Calculated properties

YAu2Ge2 [I4/mmm] (at 9 GPa) was studied in DFT (PBEsol), where its calculated energy band gap equals 0.00 eV.
K$_{2}$BeGeTe$_{4}$ [I$\bar{4}$] (ε$_{biax}$ = +3% in the (001) plane) was studied in r2SCAN meta-GGA, where its lattice strain Δd/d$_{0}$ of the (001) planes equals -3.804 %.
Within HSE06 hybrid DFT, Ge$_{2}$N$_{2}$O [Cmc2$_{1}$] (uniaxial [010] strain of +3%, laterally clamped) is found to have a calculated energy band gap of 4.31 eV.
Hg$_{2}$Zn$_{3}$S$_{2}$Te$_{3}$ [R3m] (ε$_{biax}$ = +1% in the (10$\bar{1}$0) plane) was studied in Stillinger-Weber (force field), where its lowest ω$_{opt}$(Γ) (< 0 if imaginary) equals 29.37 cm-1.
Within PET-OMat-S (machine-learned potential), Fe$_{3}$Co$_{4}$Ge [P4/mmm] is found to have a C$_{44}$ of 120.2 GPa, a Poisson's ratio (Voigt–Reuss–Hill average) of 0.305, an aggregate compressional wave velocity V$_{P}$ of 5.524 km s⁻¹, a speed of sound (shear waves, polycrystal) of 2.925 km s⁻¹ and an elastic-constant Debye temperature T$_{D}$ of 429.3 K.
Zn2AgInTe4 [I-42m] was studied in DFT (PBEsol), where its formation enthalpy equals -0.30 eV/atom.
Within r²SCAN-L, SrAgO$_{2}$ [P4/mmm] is found to have a formation enthalpy of -1.66 eV/atom.
Within PBEsol+DMFT, HfVSe3Te [P3m1] is found to have a maximum dynamically screened moment of a d shell in the paramagnetic state of 1.326 μB, a largest equal-time local magnetic moment of any d shell of 2.125 μB and a quasiparticle mass enhancement of 2.179.
Ba$_{2}$AgAs [R$\bar{3}$m] was studied in DFT (PBEsol) (remark: doubtful), where its orientationally averaged electronic relative permittivity ε$_{r}$,∞ equals 11.76 and its isotropically averaged refractive index n(λ → ∞) equals 3.430.
Within DD-RSH-CAM, Cd2Zn4SeS5 [P1] (+3% uniaxial strain along [001], other dimensions held) is found to have a calculated energy band gap of 3.06 eV.
Within SevenNet-l3i5 (machine-learned potential), NiCuGa [Amm2] is found to have a lowest ω$_{opt}$(Γ) (< 0 if imaginary) of 59.54 cm-1.
Within DFT-LDA, XeBr$_{2}$ [I4/mmm] (remark: doubtful) is found to have a hole eff. mass (directional harmonic avg.) of 2.129 mₑ.